r²SCAN+rVV10 run on amorphous Si3N4 with surface densities of 4.3 NH2 and 4.3 NH per nm², reaction N-H* + HfI4 → N-HfI3* + HI at a full inhibitor layer of acetic acid (bound by AcOH + NH2* → C2H3O2* + NH3; 4.3 per nm²), 1.16 nm² periodic slab model (remark: not checked against measurements; its edge-sharing tetrahedra may be unusually reactive; one patch of a glass that a learned potential made; the slab has a lower form) finished: ETS relative to the separated reactants = 0.36 eV, ΔE‡ (from the adsorbed state) = 1.77 eV, shift of the transition-state energy by the inhibitor, inhibited less uninhibited surface, each at its best site = 1.71 eV, energy change of reaction from isolated reactants to adsorbed products = -0.15 eV, energy of the separated products relative to the separated reactants = -0.13 eV
optB88-vdW//r²SCAN+rVV10 run on 4H-SiC(0001), with one H on each top Si atom, reaction Si-H* + MoOCl4 → Si-Cl* + MoHOCl3, 0.98 nm² cell (remark: r2SCAN+rVV10 missed its lab check on barriers; on the hexagonally stacked one of this polytype's two terraces) finished: ETS relative to the separated reactants = 1.32 eV
r²SCAN+rVV10 run on amorphous SiO2 surface bearing 4.1 OH groups per nm², reaction MoOF4 → MoOF3* + F* at a full inhibitor layer of (dimethylamino)trimethylsilane (bound by SiMe3(NMe2) + H* → SiC3H9* + C2H7N; 2.8 per nm²), less one molecule per cell,, 1.45 nm² periodic slab model (remark: not checked against measurements; an unconfirmed saddle; one patch of a glass that a learned potential made; the slab has a lower form) finished: ETS relative to the separated reactants = 0.04 eV, ΔE‡ (from the adsorbed state) = 0.88 eV, shift of the transition-state energy by the inhibitor, inhibited less uninhibited surface, each at its best site = 0.29 eV
optB88-vdW//r²SCAN+rVV10 run on a-WO3 with 4.1 OH/nm² (W native oxide model), reaction O-H* + Ru(EtCp)2 → O-Ru(EtCp)* + EtCpH (Ru(EtCp)2 = bis(ethylcyclopentadienyl)ruthenium) at a full inhibitor layer of acetic acid (bound by AcOH + OH* → C2H3O2* + H2O; 3.4 per nm²), 1.46 nm² periodic slab model (remark: not checked against measurements; from a constrained structure, not a true saddle; one patch of a glass that a learned potential made) finished: ETS relative to the separated reactants = 1.57 eV, ΔE‡ (from the adsorbed state) = 2.76 eV, shift of the transition-state energy by the inhibitor, inhibited less uninhibited surface, each at its best site = 1.96 eV
optB88-vdW//r²SCAN+rVV10 run on clean (111) facet of Cu, reaction [C4H9S]* + TaCl5 → Cl* + [C4H9S]TaCl4 at a full inhibitor layer of butanethiol (bound by BuSH → C4H9S* + ½ H2; 6.1 per nm²), 1.48 nm² periodic slab model (remark: not checked against measurements; the top may be a constrained point on the way into the layer) finished: ETS relative to the separated reactants = 4.01 eV
r²SCAN+rVV10 run on TiN(100) (clean surface), reaction SiH2I2 → SiH2I* + I* at a full inhibitor layer of aniline (bound by aniline → C6H6N* + ½ H2; 4.5 per nm²), less one molecule per cell,, 1.78 nm² periodic slab model (remark: not checked against measurements; an unconfirmed saddle) finished: ETS relative to the separated reactants = -0.37 eV, ΔE‡ (from the adsorbed state) = 0.39 eV
rev-vdW-DF2//r²SCAN+rVV10 run on amorphous Al2O3 surface bearing 7.2 OH groups per nm², reaction [C2H5O]* + Mo(cht)(CO)3 → [C2H5O]Mo(cht)(CO)2* + CO (Mo(cht)(CO)3 = tricarbonyl(cycloheptatriene)molybdenum) at a full inhibitor layer of ethanol (bound by EtOH + OH* → C2H5O* + H2O; 5.4 per nm²), 1.11 nm² periodic slab model (remark: not checked against measurements; a spectator ligand has slipped on or left its metal; an unconfirmed saddle; one patch of a glass that a learned potential made; the slab has a lower form) finished: ETS relative to the separated reactants = 2.07 eV, ΔE‡ (from the adsorbed state) = 2.63 eV
ωB97M-V//r²SCAN+rVV10 run on amorphous HfO2 surface bearing 6.7 OH groups per nm², reaction O-H* + HfCp2Cl2 → O-Hf(C5H5)2Cl* + HCl (HfCp2Cl2 = dichlorobis(cyclopentadienyl)hafnium) at a full inhibitor layer of aniline (bound by aniline + OH* → C6H6N* + H2O; 4.2 per nm²), less one molecule per cell,, 1.19 nm² periodic slab model (remark: not checked against measurements; from a constrained structure, not a true saddle; one patch of a glass that a learned potential made) finished: ETS relative to the separated reactants = 0.71 eV, ΔE‡ (from the adsorbed state) = 1.80 eV, shift of the transition-state energy by the inhibitor, inhibited less uninhibited surface, each at its best site = 1.32 eV